Computed values

crystal  space group  method  remark  net magnetization [μB per atom]
hexagonal Pt$_{3}$Tl$_{2}$Sb  No. 191  r2SCAN+rVV10  -  0.00
rhombohedral LaInSn$_{3}$Se$_{5}$  No. 160  DFT-r2SCAN  -  0.00
monoclinic Nd(OH)$_{2}$F  No. 11  r2SCAN+rVV10  4f moments left out  0.00
Sc3NaS4  R-3m  DFT-r2SCAN  -  0.00
tetragonal Mn$_{3}$Au$_{4}$O$_{8}$  No. 92  r2SCAN+U  -  0.60
AlGaSi2As2  P63mc  r2SCAN+rVV10  -  0.00
CuPtF4  P-1  r2SCAN+U  -  0.11
LiMgGa10O16  C2221  DFT-PBEsol  -  0.00
monoclinic FeRuSi$_{2}$  No. 4  DFT-r2SCAN  -  0.00
DyBi  Fm-3m  DFT-r2SCAN  4f moments left out  0.00
Cu2HgGeTeS3  Cm  r2SCAN+rVV10  -  0.00
corundum-type Ti2O3  R-3c  r2SCANh  -  0.00
BaWNF5  P21  DFT-HSE06  -  0.00
WMn2P12  C2/c  DFT-r2SCAN  -  0.00
YCuO3  Cmme  r2SCAN+U  -  0.00
double perovskite Sr2AlTaO6  Fm-3m  DFT-HSE06  -  0.00